A (110) slab of tetragonal germanium(IV) sulfide [I-42d, No. 122] (slab thickness = 7.9 Å) was studied in DFT-r2SCAN, where its electron affinity equals 4.63 eV.